Simulation summary

## Zr2Ir3In2 [R-3m]
PBEsol results
C33: 234.5 GPa
C44: 46.36 GPa
isotropic Poisson ratio (VRH): 0.353

## Na2PbMnBr6 [No. 146], neutral antisite Pb on the Br sublattice (Pb_Br) (site 2 of 2), supercell of 30 atoms
PBEsol+DMFT results
largest paramagnetic-state d-shell local moment at long times: 4.867 μ_B
highest instantaneous on-site magnetic moment of the d electrons: 4.881 μ_B